formula  symmetry  method  result
Ag2 Au3 Zn2  C2/m, no. 12  r²SCAN  nearest neighbours (Ag–Zn) 2.76 Å; nearest neighbours (Au–Zn) 2.76 Å
Ba3 In2 O6 Y1  P-3m1, no. 164  r²SCAN  nearest neighbours (In–O) 2.10 Å; nearest neighbours (Y–O) 2.23 Å; nearest neighbours (Ba–O) 2.82 Å
Sr2AlSiP  P21/m  r²SCAN+rVV10  nearest neighbours (Al–P) 2.28 Å; nearest neighbours (Al–Si) 2.49 Å; nearest neighbours (Sr–P) 2.94 Å
C18H30O2  P-1  r²SCAN+rVV10  nearest neighbours (C–H) 1.08 Å; nearest neighbours (C–O) 1.37 Å; nearest neighbours (C–C) 1.39 Å
Mg4Rh2SnSi  P-6m2  r²SCAN  nearest neighbours (Rh–Si) 2.52 Å; nearest neighbours (Rh–Sn) 2.52 Å; nearest neighbours (Mg–Rh) 2.82 Å; nearest neighbours (Mg–Mg) 2.84 Å
SrPdPt2Ge2  P-3m1  r²SCAN  nearest neighbours (Pt–Ge) 2.48 Å; nearest neighbours (Pd–Pt) 2.81 Å; nearest neighbours (Sr–Ge) 3.36 Å
Li1 Pa1 Pb1 S4  Imma, no. 74  r²SCAN+rVV10  nearest neighbours (Li–S) 2.51 Å; nearest neighbours (Pa–S) 2.57 Å; nearest neighbours (Pb–S) 2.91 Å
Ca3 Co1 N3  P63/m, no. 176  r²SCAN  nearest neighbours (Co–N) 1.82 Å; nearest neighbours (Ca–N) 2.42 Å
Cs2 O6 Os1 Tl3  C2/m, no. 12  r²SCAN  nearest neighbours (Os–O) 1.87 Å; nearest neighbours (Tl–O) 2.42 Å; nearest neighbours (Cs–O) 2.93 Å
Na5I4Cl  I4/mmm  r²SCAN+rVV10  nearest neighbours (Na–Cl) 2.80 Å; nearest neighbours (Na–I) 3.03 Å
V2Fe21B6  Fm-3m  r²SCAN  nearest neighbours (Fe–B) 2.11 Å; nearest neighbours (Fe–Fe) 2.36 Å; nearest neighbours (V–Fe) 2.43 Å
Ge1 Nb1 S2  P63/mmc, no. 194  r²SCAN  nearest neighbours (Nb–S) 2.46 Å; nearest neighbours (Ge–S) 2.62 Å